Simulation summary

r2SCAN+rVV10 run on amorphous Al78B10Li7Si5 oxide (remark: a learned potential made the glass) finished: electronic contribution to the dielectric constant = 2.67, static dielectric constant κ = 7.82
r2SCAN+rVV10 run on amorphous Sb43Si20Te37 (remark: a learned potential made the glass) finished: electronic contribution to the dielectric constant = 18.0, static dielectric constant κ = 28.3
r2SCAN+rVV10 run on glassy Si29Te31Se40 (at.%) (remark: a learned potential made the glass) finished: electronic contribution to the dielectric constant = 5.88, static dielectric constant κ = 7.72
r2SCAN+rVV10 run on glassy (SiO2)0.726(K2O)0.191(P2O5)0.083 (remark: a learned potential made the glass) finished: electronic contribution to the dielectric constant = 2.19, static dielectric constant κ = 5.47
r2SCAN+rVV10 run on glassy (HfO2)0.693(Al2O3)0.307 (remark: a learned potential made the glass) finished: electronic contribution to the dielectric constant = 3.73, static dielectric constant κ = 15.3
r2SCAN+rVV10 run on glassy Ge14As22Se64 (at.%) (remark: a learned potential made the glass) finished: electronic contribution to the dielectric constant = 7.04, static dielectric constant κ = 9.66
r2SCAN+rVV10 run on glassy Hf0.74Al0.26O1.05N0.54 (remark: a learned potential made the glass) finished: electronic contribution to the dielectric constant = 5.03, static dielectric constant κ = 22.0
r2SCAN+rVV10 run on amorphous Ta65Hf35 oxide (remark: a learned potential made the glass) finished: electronic contribution to the dielectric constant = 4.18, static dielectric constant κ = 17.1
r2SCAN+rVV10 run on glassy (TiO2)0.817(Nb2O5)0.112(Bi2O3)0.071 (remark: a learned potential made the glass) finished: electronic contribution to the dielectric constant = 5.46, static dielectric constant κ = 31.7
r2SCAN+rVV10 run on amorphous In59Sn31Zn10 oxide (remark: a learned potential made the glass) finished: electronic contribution to the dielectric constant = 4.42, static dielectric constant κ = 16.8
r2SCAN+rVV10 run on amorphous Zn50In31W19 oxide (remark: a learned potential made the glass) finished: electronic contribution to the dielectric constant = 4.13, static dielectric constant κ = 14.8
r2SCAN+rVV10 run on glassy Si0.6La0.24Al0.16O0.57N0.82 (remark: a learned potential made the glass) finished: electronic contribution to the dielectric constant = 4.01, static dielectric constant κ = 13.4
r2SCAN+rVV10 run on glassy In2O3–Ga2O3 (57 mol% In2O3, 43 mol% Ga2O3) (remark: a learned potential made the glass) finished: electronic contribution to the dielectric constant = 4.13, static dielectric constant κ = 14.3
r2SCAN+rVV10 run on glassy (Al2O3)0.852(SiO2)0.148 (remark: a learned potential made the glass) finished: electronic contribution to the dielectric constant = 2.82, static dielectric constant κ = 8.67
r2SCAN+rVV10 run on glassy Si0.72Y0.21Al0.07O0.74N0.74 (remark: a learned potential made the glass) finished: electronic contribution to the dielectric constant = 3.55, static dielectric constant κ = 10.4
r2SCAN+rVV10 run on glassy (HfO2)0.54(SiO2)0.24(SrO)0.11(ZrO2)0.11 (remark: a learned potential made the glass) finished: electronic contribution to the dielectric constant = 3.68, static dielectric constant κ = 15.2